{"compound": "perovskite BaZrS3", "space_group": "Pnma", "method": "r²SCAN", "net magnetic moment [μB/atom]": 0.00}
{"compound": "RbBaNbO4", "space_group": "P21/c", "method": "r²SCAN", "net magnetic moment [μB/atom]": 0.00}
{"compound": "TiVO₄", "space_group": "Cmmm, #65", "method": "r2SCAN+U", "net magnetic moment [μB/atom]": 0.00}
{"compound": "Cs₃BaI₅", "space_group": "Cm, #8", "method": "r²SCAN", "net magnetic moment [μB/atom]": 0.00}
{"compound": "Mg5P2Te2", "space_group": "R-3m", "method": "r2SCAN+rVV10", "net magnetic moment [μB/atom]": 0.00}
{"compound": "BaLa2Ga2As4", "space_group": "P-1", "method": "r²SCAN", "net magnetic moment [μB/atom]": 0.00}
{"compound": "ZnFeSe₂", "space_group": "P1̄, #2", "method": "r2SCAN+rVV10", "net magnetic moment [μB/atom]": 0.00}
{"compound": "C₂O₄N₄S₃", "space_group": "C2/c, #15", "method": "HSE06+D3", "net magnetic moment [μB/atom]": 0.00}
{"compound": "Gd3Y5O12", "space_group": "P1", "method": "r²SCAN", "remark": "the magnetic order is undecided", "net magnetic moment [μB/atom]": 0.35}
{"compound": "SrTiCu", "space_group": "I4/mmm, #139", "method": "r²SCAN", "remark": "the magnetic order is undecided", "net magnetic moment [μB/atom]": 0.01}
{"compound": "Sb₃Te₇", "space_group": "P1, #1", "method": "r2SCAN+rVV10", "net magnetic moment [μB/atom]": 0.00}
{"compound": "Au₄ZrO₄", "space_group": "P2₁, #4", "method": "r²SCAN", "net magnetic moment [μB/atom]": 0.00}